Within PET-OMat-S (machine-learned potential), Sn6SSe4Te (space group P3m1) is found to have a wavenumber of the lowest-lying optical phonon at the Brillouin zone centre (negative if imaginary) of 23.17 cm^-1.